Calculated properties

* orthorhombic Na₁₂Au₂CuAgO₈ [Amm2]: GGA-PBE mean distance from Ag to its 2 nearest neighbours 2.025 Å
* Cs2AgAuO2 [Fmmm]: GGA-PBEsol mean distance from Ag to its 2 nearest neighbours 2.047 Å
* monoclinic AgAuAs₂O₆ [C2/c]: GGA-PBE mean distance from Ag to its 2 nearest neighbours 2.234 Å, mean distance from Au to its 2 nearest neighbours 2.013 Å
* orthorhombic Cs₄AgAu₃O₄ [Fmm2]: GGA-PBEsol mean distance from Ag to its 2 nearest neighbours 2.050 Å